Calculated properties

crystal & symmetry & system & functional & remark & result \\
\hline
amorphous ternary oxide containing indium and gallium in a mole ratio of 2 to 1 & - & O atom (neighbours Ga at 1.85 Å (which has 4 O), In at 2.22 Å (6 O), In at 2.33 Å (6 O), In at 2.38 Å (6 O)), defect-free, quenched sample 7 & LAK ΔSCF on r2SCAN geometries & not checked against measurements; a learned potential made the glass & O 1s core-level binding energy shift relative to the O average in the defect-free film 0.57 eV \\
4H-SiC(0001), with one OH on each top Si atom & - & ordered monolayer of the silanetriol C11H26O4Si (O-H* + R-Si(OH)3 → O-Si(OH)2R* + H2O, R = 11-hydroxyundecyl) & optB88-vdW on rev-vdW-DF2 geometries & this kind of calculation missed its lab check; on the hexagonally stacked one of this polytype's two terraces; the silanes aren't cross-linked & surface coverage that minimizes the energy per molecule (out of 3.49, 4.07 and 4.88) 4.07 molecules/nm² \\
amorphous Zr2Al2O7 & - & reaction Zr-O + NH3 → Zr-NH2 + H-O of one molecule with one Zr-O bond, at one 2.17 Å bond picked as typical, with the attacked Zr bonded to 8 O, and the leaving O to 1 Al and 2 Zr at angles of 97° and 112° to the bond & transition-state theory on r2SCAN+rVV10 & not checked against measurements; a learned potential made the glass; other bonds change too; may be several orders of magnitude too high; the search is unsure in glasses with a metal; includes the molecule's move from another atom, where it may react more easily; the attacked bond doesn't fully break; no tunnelling or back reaction & log10 of the first-order rate constant in s⁻¹ at 25 °C for a molecule adjacent to the bond -27.9 \\
gas-phase oxygen transfer Rh(EtCp) + N2O → RhO(EtCp) + N2 & - & - & CCSD(T)//ωB97X-D3(BJ) & the same calculation in ωB97M-V missed its lab check on transition metals' reaction enthalpies & molar reaction enthalpy ΔrH at T = 298 K -338.6 kJ mol⁻¹ \\
isolated W adatom on Ta(110) whose top layer contains Au at a fraction of 1/4 & - & - & RPBE & the same calculation in r2SCAN+rVV10 missed its lab check on metal adatoms; the added element's arrangement is assumed & adatom adsorption energy E_ads (gas-phase atom as zero, negative if bound) -5.645 eV \\
amorphous ternary oxide containing indium and gallium in a mole ratio of 1 to 5 & - & Ga atom (bonded to 4 O; 3.39 Å from the defect) at interstitial H (charge -1; as a hydroxyl; nearest metals Ga at 2.5 Å, Ga at 2.6 Å, Ga at 2.8 Å, Ga at 3.0 Å and Ga at 3.2 Å) & r2SCAN meta-GGA & not checked against measurements; a learned potential made the glass; metals trap two of the electrons, and in HSE06 such forms are almost never as stable as charge +1; includes a lasting rearrangement of the glass; without the cell's charged background, about 0.2 eV higher per unit of positive charge; with the core hole its sign may differ & Ga 1s binding energy shift without final-state effects, relative to the Ga average in the defect-free film 0.14 eV; ΔEB(Ga 1s, initial state) with respect to the same site in the defect-free cell -0.02 eV \\
the reaction N2H4* → 2 NH2* on Rh(211) precovered with 5.6 Cl per nm² & - & 1.07 nm² cell & rev-vdW-DF2 & - & breaking N–N bond length in the transition state 2.57 angstrom; absolute value of the transition-state imaginary frequency, frozen slab 99 1/cm; net Bader charge of the adsorbate at the transition state -0.18 e; zero-point energy correction to the forward activation energy -0.21 eV \\
reaction [Hf(OH)4(H2O)2] + C7H5NO4 ⇌ [Hf(C7H3NO4)(OH)2(H2O)2] + 2 H2O in aqueous solution & - & ligand, in any protonation state: dipicolinate & ωB97M-V/SMD//B3LYP-D4 with no outer waters & not checked against measurements, and ωB97M-V/SMD's mean absolute error on binding constants is 9.3 log units & common logarithm of the reaction equilibrium constant at 25 °C 19.2; standard reaction free energy ΔG° at 25 °C -109.7 kJ mol⁻¹ \\
amorphous In-Ga-Zn oxide (In:Ga:Zn = 1:1:2) & - & O atom (bonded to 1 In, 1 Ga and 2 Zn; 3.57 Å from the defect) at an O vacancy (charge +2; the missing O was bonded to 2 In and 2 Zn; nearest metals Zn at 2.3 Å, In at 2.3 Å, In at 2.4 Å, Zn at 2.9 Å and Zn at 3.2 Å) & HSE06 on r2SCAN geometries & such values missed their lab check; a learned potential made the glass; includes a lasting rearrangement of the glass & NQCC C_Q for ¹⁷O 4.16 MHz \\
cubic Al2Au & Fm-3m, cubic & free-standing (110) nanofilm (thickness 1.7 nm), 8 atomic layers, 300 K, current along [1-10], by projection on atomic spheres & r2SCAN meta-GGA & - & proportion of the total ballistic conductance G_bal on the Al and Au atoms of plane 1 from the top 15.2 %; proportion of the total ballistic conductance G_bal on the Al and Au atoms of plane 2 from the top 11.9 %; proportion of the total ballistic conductance G_bal on the Al and Au atoms of plane 3 from the top 12.1 %; proportion of the total ballistic conductance G_bal on the Al and Au atoms of plane 4 from the top 10.9 % \\
single Ti adatom on bare TiN(111), ending in Ti & - & - & RPBE & the same calculation in r2SCAN+rVV10 missed its lab check on barriers; the program warned about an electronic state; the slab's magnetism may be an artefact & activation energy for adatom hopping along the easiest direction 0.100 eV \\
cubic W & Pm-3n, cubic & bound vacancy–sulfur pair, the lowest of the inequivalent W sites, vacancies in equilibrium, under 1 bar of S2, if no compound forms & r2SCAN meta-GGA & not checked against measurements & log₁₀ solubility of S (S/host atomic ratio) at 100 °C -25.6; log₁₀ solubility of S (S/host atomic ratio) at 400 °C -16.1; log₁₀ solubility of S (S/host atomic ratio) at 800 °C -11.6 \\